DFT results

Os3Se4Te2 (Pbca) / r2SCAN+rVV10 / rigidity modulus: 106 GPa / Young's modulus of elasticity: 261 GPa
calcium selenide (CaSe2) (Pa-3) / Meep, on r2SCAN with the gap of HSE06 / wire-grid polarizer extinction ratio at 193 nm: 34.4 dB / wire-grid polarizer transmittance at 193 nm: 29 %
LiCrGe2O6 (R-3) / r2SCAN+U / rigidity modulus: 49 GPa / Young's modulus of elasticity: 123 GPa
barium zirconium nitride (BaZr2N3) (P-3m1) / DFT (r2SCAN) / formation energy per atom: -1.62 eV/atom
CF6GeO (P1) / hybrid DFT (HSE06) / calculated Eg: 6.91 eV
ordered RuGa0.5Al0.5 (Fm-3m) / r2SCAN+rVV10, with independent particles / film extinction coefficient at 193 nm: 0.89 / real part of the film's complex refractive index at 193 nm: 2.65 / absorber thickness for OD = 3 at λ = 193 nm: 115 nm
OSTi (P213) / r2SCAN+rVV10 / net magnetization: 0.00 μB per atom
HgMo3Se6 (C2/m), (001) surface / r2SCAN+rVV10 / IP: 5.23 eV
ordered Mg0.125Zn0.875Se (F-43m) / hybrid DFT (HSE06) / net magnetization: 0.00 μB per atom
Ag2BeGeTe4 (I-4), temperature: 300, bands: hse06, carriers: electrons, doping: 19 / r2SCAN's bands fitted to HSE06's (with spin-orbit coupling) / E_CBM − E_VBM of the bands used (HSE06+SOC): 0.95 eV
Sc2CuN (P4/mmm) / DFT (r2SCAN) / rigidity modulus: 85 GPa / Young's modulus of elasticity: 212 GPa
Nd2CuO4 (Cmce) / r2SCAN+U / crystal density: 7.52 g cm⁻³ / decomposition energy (negative if stable): 43 meV atom⁻¹ [lab value: Nd2CuO4 (tetragonal, I4/mmm): density = 7.3 g/cm³]